DFT results

Crystal	Symmetry	System	Functional	Result
Ga3Zn2Rh4	I4/mmm, no. 139	spin-orbit: if heavy	r2SCAN	electrical resistivity of a square nanowire 8 nm wide at room temperature (r2SCAN, with any SOC correction) 37.8 micro-ohm cm
Y3Ge2C12	P-3m1, no. 164	spin-orbit: if heavy	r2SCAN	electrical resistivity of a square nanowire 8 nm wide at room temperature (r2SCAN, with any SOC correction) 47.4 micro-ohm cm
MoTi4N4	I4/m, no. 87	spin-orbit: if heavy	r2SCAN	electrical resistivity of a square nanowire 8 nm wide at room temperature (r2SCAN, with any SOC correction) 38.8 micro-ohm cm
Ti5Be2B8	Cmmm	-	r2SCAN	electrical resistivity of a square nanowire 8 nm wide at room temperature (r2SCAN, with any SOC correction) 21.3 micro-ohm cm; r2SCAN Drude scattering time τ of electrons at room temperature, including any SOC correction 24.5 fs; Ziman resistivity ρe-ph at T = 77 K (r²SCAN plus SOC correction, if any) 0.38 micro-ohm cm; r2SCAN plasma energy including any spin-orbit correction 4.16 eV; phonon-limited temperature coefficient of resistivity α (300 K) 0.531 % per K; resistivity along the most resistive direction divided by that along the least resistive (r²SCAN, any spin-orbit correction included) 1.42
Al4CoMg	Pmma, no. 51	spin-orbit: if heavy	r2SCAN	electrical resistivity of a square nanowire 8 nm wide at room temperature (r2SCAN, with any SOC correction) 20.1 micro-ohm cm
Zr2Y2N3	C2/m, no. 12	-	r2SCAN	electrical resistivity of a square nanowire 8 nm wide at room temperature (r2SCAN, with any SOC correction) 68.4 micro-ohm cm; r2SCAN Drude scattering time τ of electrons at room temperature, including any SOC correction 12.5 fs; Ziman resistivity ρe-ph at T = 77 K (r²SCAN plus SOC correction, if any) 4.55 micro-ohm cm; r2SCAN plasma energy including any spin-orbit correction 2.72 eV; r2SCAN phonon-limited temperature coefficient of resistivity α at room temperature with any correction for spin-orbit coupling 0.427 % per K; ρ_max/ρ_min over crystal directions 1.54
Y3Ga4Se	R-3m	spin-orbit: if heavy	r2SCAN	electrical resistivity of a square nanowire 8 nm wide at room temperature (r2SCAN, with any SOC correction) 64.1 micro-ohm cm
Be2NbZr3B6	P6/mmm, no. 191	spin-orbit: if heavy	r2SCAN	electrical resistivity of a square nanowire 8 nm wide at room temperature (r2SCAN, with any SOC correction) 28.2 micro-ohm cm
Sc2NaSe3	P-3m1, no. 164	spin-orbit: if heavy	r2SCAN	electrical resistivity of a square nanowire 8 nm wide at room temperature (r2SCAN, with any SOC correction) 61.2 micro-ohm cm
CuBe2	Fd-3m	spin-orbit: if heavy	r2SCAN	electrical resistivity of a square nanowire 8 nm wide at room temperature (r2SCAN, with any SOC correction) 22.9 micro-ohm cm
La2Zn3Ga5	P-4m2	spin-orbit: if heavy	r2SCAN	electrical resistivity of a square nanowire 8 nm wide at room temperature (r2SCAN, with any SOC correction) 47.0 micro-ohm cm
CsRbCl	R3m	spin-orbit: if heavy	r2SCAN	electrical resistivity of a square nanowire 8 nm wide at room temperature (r2SCAN, with any SOC correction) 37.3 micro-ohm cm
Zr3O2	R-3c, no. 167	-	r2SCAN	electrical resistivity of a square nanowire 8 nm wide at room temperature (r2SCAN, with any SOC correction) 104.6 micro-ohm cm; Drude transport lifetime τtr at room temperature 27.6 fs; Ziman resistivity ρe-ph at T = 77 K (r²SCAN plus SOC correction, if any) 8.61 micro-ohm cm; intraband plasma energy at the r2SCAN level 1.61 eV; r2SCAN phonon-limited temperature coefficient of resistivity α at room temperature with any correction for spin-orbit coupling 0.390 % per K; resistivity along the most resistive direction divided by that along the least resistive (r²SCAN, any spin-orbit correction included) 1.38
NbZr2B6	P6/mmm, no. 191	spin-orbit: if heavy	r2SCAN	electrical resistivity of a square nanowire 8 nm wide at room temperature (r2SCAN, with any SOC correction) 19.7 micro-ohm cm
Na4Pd2O	I4/mmm	spin-orbit: if heavy	r2SCAN	electrical resistivity of a square nanowire 8 nm wide at room temperature (r2SCAN, with any SOC correction) 20.4 micro-ohm cm
CdMg	P4/mmm, no. 123	spin-orbit: if heavy	r2SCAN	electrical resistivity of a square nanowire 8 nm wide at room temperature (r2SCAN, with any SOC correction) 13.7 micro-ohm cm
AlSc2Si2	Immm, no. 71	spin-orbit: if heavy	r2SCAN	electrical resistivity of a square nanowire 8 nm wide at room temperature (r2SCAN, with any SOC correction) 19.5 micro-ohm cm
BeZrC	P63/mmc, no. 194	spin-orbit: if heavy	r2SCAN	electrical resistivity of a square nanowire 8 nm wide at room temperature (r2SCAN, with any SOC correction) 29.2 micro-ohm cm
BeZr6B11	P-62m, no. 189	spin-orbit: if heavy	r2SCAN	electrical resistivity of a square nanowire 8 nm wide at room temperature (r2SCAN, with any SOC correction) 29.2 micro-ohm cm
Zr6CO2	P-31m, no. 162	-	r2SCAN	electrical resistivity of a square nanowire 8 nm wide at room temperature (r2SCAN, with any SOC correction) 144.7 micro-ohm cm; r2SCAN Drude scattering time τ of electrons at room temperature, including any SOC correction 4.6 fs; Ziman resistivity ρe-ph at T = 77 K (r²SCAN plus SOC correction, if any) 17.73 micro-ohm cm; r2SCAN plasma energy including any spin-orbit correction 2.80 eV; phonon-limited temperature coefficient of resistivity α (300 K) 0.387 % per K; resistivity along the most resistive direction divided by that along the least resistive (r²SCAN, any spin-orbit correction included) 1.09
TiSc3N4	Cmmm, no. 65	-	r2SCAN	electrical resistivity of a square nanowire 8 nm wide at room temperature (r2SCAN, with any SOC correction) 26.7 micro-ohm cm; r2SCAN Drude scattering time τ of electrons at room temperature, including any SOC correction 14.9 fs; Ziman resistivity ρe-ph at T = 77 K (r²SCAN plus SOC correction, if any) 0.73 micro-ohm cm; r2SCAN plasma energy including any spin-orbit correction 4.69 eV; r2SCAN phonon-limited temperature coefficient of resistivity α at room temperature with any correction for spin-orbit coupling 0.494 % per K; resistivity along the most resistive direction divided by that along the least resistive (r²SCAN, any spin-orbit correction included) 1.18
CaCu5-type Cu5Y	-	spin-orbit: if heavy	r2SCAN	electrical resistivity of a square nanowire 8 nm wide at room temperature (r2SCAN, with any SOC correction) 10.6 micro-ohm cm
Zr5Ge3	P63/mcm	spin-orbit: if heavy	r2SCAN	electrical resistivity of a square nanowire 8 nm wide at room temperature (r2SCAN, with any SOC correction) 34.7 micro-ohm cm
ZnSc3H4	P4/mmm, no. 123	spin-orbit: if heavy	r2SCAN	electrical resistivity of a square nanowire 8 nm wide at room temperature (r2SCAN, with any SOC correction) 29.5 micro-ohm cm
Y2AsSe	R-3m, no. 166	spin-orbit: if heavy	r2SCAN	electrical resistivity of a square nanowire 8 nm wide at room temperature (r2SCAN, with any SOC correction) 39.2 micro-ohm cm
Nb2N	P-3m1, no. 164	spin-orbit: if heavy	r2SCAN	electrical resistivity of a square nanowire 8 nm wide at room temperature (r2SCAN, with any SOC correction) 27.1 micro-ohm cm
ZrScP2	P63/mmc, no. 194	spin-orbit: if heavy	r2SCAN	electrical resistivity of a square nanowire 8 nm wide at room temperature (r2SCAN, with any SOC correction) 63.0 micro-ohm cm
Li2H	R-3m	spin-orbit: if heavy	r2SCAN	electrical resistivity of a square nanowire 8 nm wide at room temperature (r2SCAN, with any SOC correction) 28.3 micro-ohm cm
ZnY4S3	Pm-3m, no. 221	spin-orbit: if heavy	r2SCAN	electrical resistivity of a square nanowire 8 nm wide at room temperature (r2SCAN, with any SOC correction) 75.7 micro-ohm cm
RhY3O	Pnma, no. 62	spin-orbit: if heavy	r2SCAN	electrical resistivity of a square nanowire 8 nm wide at room temperature (r2SCAN, with any SOC correction) 224.9 micro-ohm cm
Zr3B4N	P-6m2, no. 187	spin-orbit: if heavy	r2SCAN	electrical resistivity of a square nanowire 8 nm wide at room temperature (r2SCAN, with any SOC correction) 47.4 micro-ohm cm
Zr2Ge	I4/mcm, no. 140	-	r2SCAN	electrical resistivity of a square nanowire 8 nm wide at room temperature (r2SCAN, with any SOC correction) 17.9 micro-ohm cm; r2SCAN Drude scattering time τ of electrons at room temperature, including any SOC correction 16.5 fs; electron-phonon resistivity at 77 K in the Ziman approximation 2.89 micro-ohm cm; r2SCAN plasma energy including any spin-orbit correction 3.73 eV; r2SCAN phonon-limited temperature coefficient of resistivity α at room temperature with any correction for spin-orbit coupling 0.368 % per K; resistivity along the most resistive direction divided by that along the least resistive (r²SCAN, any spin-orbit correction included) 2.77